First-principles data

crystal, system, theory, remark, result
solid C3H6AsN (SMILES C[As](C)C#N), P-1 molecular crystal with 2 formula units in the primitive unit cell, r²SCAN+rVV10//rev-vdW-DF2, the same calculation in rev-vdW-DF2 missed its lab check on differences between like compounds; melting and decomposition are ignored; the crystal's vibrations may need more k-points, log10 of the vapor pressure in Pa (-25 °C) -0.2; log10 of the vapor pressure in Pa (25 °C) 2.3; log10 of the vapor pressure in Pa (75 °C) 4.0; sublimation temperature at a vapor pressure of 1 Torr 295 K
solid In3(C2H6Sb)3(Me)6 (C2H6Sb has SMILES [CH3][Sb-][CH3]), P21/c molecular crystal with 4 formula units in the primitive unit cell, PBE0-D4//rev-vdW-DF2, "the same calculation in rev-vdW-DF2 missed its lab check on differences between like compounds; melting and decomposition are ignored; this method overstates metal-organics' vapor pressures, on average over tenfold; a very soft mode may overstate the entropy and pressure", log10 of the vapor pressure in Pa (50 °C) -0.2
solid Pd(C7H5O2)2 (C7H5O2 has SMILES O=c1cccccc1[O-]), P21/c molecular crystal with 4 formula units in the primitive unit cell, r²SCAN+rVV10//rev-vdW-DF2, the same calculation in rev-vdW-DF2 missed its lab check on differences between like compounds; melting and decomposition are ignored, log10 of the vapor pressure in Pa (25 °C) -11.9; log10 of the vapor pressure in Pa (225 °C) -0.6; log10 of the vapor pressure in Pa (275 °C) 0.9; log10 of the vapor pressure in Pa (325 °C) 2.2; sublimation temperature at a vapor pressure of 1 Torr 595 K
solid Ga2(C4H7O3)2(Me)4 (C4H7O3 has SMILES COC(=O)C(C)[O-]), "molecular solid, space group P21, 2 formula units in the primitive cell", r²SCAN-D4//rev-vdW-DF2, "the same calculation in rev-vdW-DF2 missed its lab check on differences between like compounds; melting and decomposition are ignored; this method overstates metal-organics' vapor pressures, on average over tenfold", log10 of the vapor pressure in Pa (25 °C) -0.7; log10 of the vapor pressure in Pa (50 °C) 0.8; log10 of the vapor pressure in Pa (100 °C) 3.1; log10 of the vapor pressure in Pa (150 °C) 4.9; sublimation temperature at a vapor pressure of 1 Torr 350 K